Simulation summary

Compound	Space group	System	Theory	Result
Ti2IrNi	Fm-3m	-	DFT-PBEsol	density of states within about 0.2 eV of the Fermi level 0.979 states/eV per atom; mean Fermi velocity 3.166 10⁵ m/s
Ge3Sn	P-4m2	+2.4% uniaxial strain along [110], other dimensions held	DFT (LDA)	density of states within about 0.2 eV of the Fermi level 0.043 states/eV per atom; energy relative to the unstrained cell 4.522 meV/atom; uniaxial stress, positive in tension 2.411 GPa
In8Se7S	Cm	-	PBE+D3(BJ)	mean distance from the In site to its 4 nearest neighbours 2.682 Å
CsLiCrO4	F-43m	-	DFT-PBE	static dielectric constant 8.2
HfSSe	P2/m	-	PBE+D3(BJ)	volume 22.9 Å³ per atom
HfSnO4	Cmmm	-	DFT-PBEsol	lattice constant a 6.774 Å; lattice constant b 6.825 Å; lattice constant c 3.195 Å; density 8.122 g/cm³; mean distance to the nearest neighbour 2.073 Å; shortest distance from Sn to its first shell of neighbours 2.073 Å
ZrSiC2	P6_3mc	-	PW91	hole mass (harmonic mean over directions) 0.242 m_e
CsO3Br	R3m	-	DFT-PBEsol	mean electron effective mass 0.90 electron masses